Al$_{2}$CLaMn$_{2}$ [P4/mmm], point defect $\mathrm{V_{La}}^{0}$, 24-atom simulation cell
functional: mBEEF
remark: doubtful
total spin moment m$_{s}$ of the cell: 17.84 Bohr magnetons

Ag$_{3}$Au$_{2}$Zn$_{6}$, film, in (001) orientation,, about 10 Å thick, orientation given in the ordered crystal's axes, with mercury in place of the outermost gold
functional: PBEsol+D3(BJ)
E$_{vac}$ − E$_{F}$: 4.5 eV

As$_{2}$Ba$_{5}$ [P-1], point defect $\mathrm{V_{Ba}}^{0}$ (4-fold site), supercell size: 28 atoms, chemical potential limit: As-rich
functional: DFT-PBEsol
formation enthalpy: 0.1 eV

As$_{7}$In$_{8}$Sb [R3], point defect $\mathrm{P_{As}}$ (site 3 of 3), 1/14 substitution
functional: DFT (r2SCAN)
unit-cell parameter a: 10.65 Å
lattice parameter c: 13.01 Å
average distance from the dopant site to its 4 nearest neighbors: 2.625 Å
relative variation of the volume per atom: -0.654 %

CaCuNSr [Cmcm]
functional: DFT (LDA)
remark: doubtful: it includes the strain energy of another functional's geometry
formation energy from the elements: -0.6 eV atom⁻¹

MoPtTi$_{2}$ [P4/mmm]
functional: DFT (r2SCAN)
unit-cell parameter a: 3.173 Å
lattice parameter c: 6.193 Å
theoretical density: 10.30 g cm⁻³
mean nearest-neighbour distance: 2.712 Å
average distance d$_{avg}$ from Ti to the 14 nearest atoms: 2.907 Å

Ga$_{8}$La$_{2}$Ni [Cmmm], point defect $\mathrm{Zn_{Ga}}$ (site 2 of 3), 1/24 substitution
functional: DFT (LDA)
DOS near E$_{F}$ (about ±0.4 eV): 0.388 states/eV per atom

GeSn$_{3}$Te$_{4}$ [Amm2]
functional: r2SCAN+rVV10
formation energy from the elements: -0.1 eV atom⁻¹

layered LiO$_{2}$Rh [R-3m], point defect $\mathrm{Mg_{Li}}$, 1/13 substitution
functional: DFT-PBEsol
remark: doubtful: the moment doesn't fit the electron count, so bands are partly filled on this k-mesh
theoretical max. energy gap near E$_{F}$: 1.242 eV
theoretical HOMO-LUMO energy gap ΔE$_{HL}$: 0.000 eV

Pb$_{4}$Sn$_{3}$Te$_{7}$ [P-1], point defect $\mathrm{V_{Sn}}^{0}$ (site 1 of 2), 28-atom simulation cell
functional: hybrid DFT (HSE06)
theoretical max. energy gap near E$_{F}$: 0.723 eV
theoretical HOMO-LUMO energy gap ΔE$_{HL}$: 0.000 eV

B$_{2}$BaGa$_{2}$O$_{7}$ [Cmcm], point defect $\mathrm{V_{B}}^{0}$, supercell size: 24 atoms, reference: pure elements
functional: r2SCAN+D3(BJ)
remark: doubtful: it includes the strain energy of another functional's geometry
formation enthalpy: 11.1 eV

Mg$_{8}$SiSn$_{3}$ [Pm-3m], (1 1 1) surface plane, 11.5 Å slab
functional: OFR2
VBM depth below vacuum: 3.4 eV